Simulation summary

Crystal	Space group	Case	Method	Remark	Result
C14 Laves phase TaFe$_2$	-	isolated Te solute atom	r2SCAN	it replaces Fe	solution energy at the solubility limit 1.50 eV; volume difference relative to the pure host 8.2 Å³ per solute atom
La$_4$Ti$_3$O$_{12}$	R$\bar{3}$	(01$\bar{1}$2) facet, TiO termination above O, from the bulk band edges	r2SCAN	-	ionisation energy 5.7 eV
RhGeTe$_3$	R$\bar{3}$	substitutional iodine on the tellurium site	HSE06	-	(+1/0) thermodynamic transition level above the valence band edge 0.58 eV; (+1/0) thermodynamic transition level below the conduction band edge 0.01 eV
YTaO$_4$	P2$_1$/c	(11$\bar{1}$) facet, O termination above O and O, from the bulk band edges	HSE06	-	ionisation energy 7.8 eV
Pd3PtS4	P42/m	(100) surface, ending in half a plane of Pd over Pd and 2 S	r2SCAN	-	outward shift δz of outer Pd atoms with respect to mid-slab -0.81 Å
Ba$_3$(PO$_4$)$_2$	R$\bar{3}$m	(01$\bar{1}$5) facet, 3 O termination above O	r2SCAN	-	surface formation energy 0.7 J/m²
low quartz (SiO$_2$)	-	substitutional aluminum on the silicon site paired with substitutional boron on the silicon site	PBE0	-	E$_b$ (Al$_{\mathrm{Si}}^{-1}$ + B$_{\mathrm{Si}}^{0}$ → (Al$_{\mathrm{Si}}$-B$_{\mathrm{Si}}$)$^{-1}$, positive = bound) 0.61 eV; E$_b$ (Al$_{\mathrm{Si}}^{-1}$ + B$_{\mathrm{Si}}^{-1}$ → (Al$_{\mathrm{Si}}$-B$_{\mathrm{Si}}$)$^{-2}$, positive = bound) -1.12 eV
Y$_5$Bi$_4$Se	I4/m	(110) facet, YBi termination above YBi	r2SCAN+rVV10	-	work function φ 3.7 eV
6H-Ba$_3$CoSb$_2$O$_9$	-	(0001) facet, a half layer of Co termination above BaO$_3$	r2SCAN+U	-	surface formation energy 1.0 J/m²
In$_2$Si$_2$O$_7$	C2/m	interstitial hydrogen, growth conditions giving the lowest defect formation energy	r2SCAN with HSE06 band edges	-	formation energy (E$_F$ = E$_g$/2) 0.19 eV
Bi10O12(SeO4)3	C2	Mg on Bi's site, site 4c at 0.24 0.5 0.82	r2SCAN with HSE06 band edges	further charges may be stable	unpaired electron number in the q = +2 state 1; unpaired electron number in the q = +1 state 0.00; unpaired electron number in the q = -1 state 0.00
ScInTe$_3$	Cmc2$_1$	scandium monovacancy, growth conditions giving the lowest defect formation energy	r2SCAN+rVV10 with HSE06 band edges	further charges may be stable	formation energy (E$_F$ = E$_g$/2) 1.30 eV